DFT results

When IrB3 (space group P-6m2) is calculated with DFT-HSE06, the mean atomic volume is 8.4 Å3/atom.
We ran rSCAN on TiSn3C4 (space group P3m1) and found that its mean atomic volume is 15.4 Å3/atom.
When Cu3Ga (space group I4/mmm) is calculated with MACE-MPA-0 (machine-learned potential), the mean atomic volume is 12.7 Å3/atom.
When LaAuPdIn (space group R3m) is calculated with DFT-PBEsol, the mean atomic volume is 22.3 Å3/atom.
We ran DFT (LDA) on TiCoSi (space group P4/nmm) (at 15 GPa) and found that its mean atomic volume is 11.8 Å3/atom.
When Li10N3Br (space group P-6m2) is calculated with DFT-r2SCAN, the mean atomic volume is 12.9 Å3/atom.
We ran MACE-MPA-0 (machine-learned potential) on Y2LuAlO (space group P4/mmm) (at 5 GPa) and found that its mean atomic volume is 19.9 Å3/atom.
We ran AM05 on Rb3K2AgO2Te (space group P-4m2) and found that its mean atomic volume is 32.7 Å3/atom.